DFT results

| compound | case | theory | remark | result |
|---|---|---|---|---|
| proton sitting on O at the 180° domain wall parallel to (010) in the polar orthorhombic Pca2₁ phase of Hf<sub>0.5</sub>Zr<sub>0.5</sub>O<sub>2</sub> | with the tetragonal pattern reversed and the polar layers in register, which is locally Pbca, cations ordered in planes that alternate along c, charge +1, defect at (0.25, 0.25, 0.25) of the non-polar parent's cell, 4-fold O site, one defect per 53 Å² of wall | r2SCAN+rVV10 | the proton changes its anion as the wall passes; the defect changes its form as the wall passes | smallest H bond length, most stable domain-wall configuration 1.03 Å; net atomic charge of H from Bader analysis, most stable site at the DW 0.60 e |
| H-doped 180° (100) domain wall (H on the O site) in the polar orthorhombic Pca2_1 phase of HfO<sub>2</sub> | with the tetragonal pattern reversed and the polar layers in register, charge +1, defect at (0.25, 0.75, 0.25) of the non-polar parent's cell, 3-fold O site, one defect per 51 Å² of wall | r2SCAN+rVV10 | - | smallest H bond length, most stable domain-wall configuration 2.04 Å; net atomic charge of H from Bader analysis, most stable site at the DW -0.63 e; shortest bond length of H in the energetically favoured domain 2.08 Å; net Bader charge of H in the lower-energy domain -0.65 e |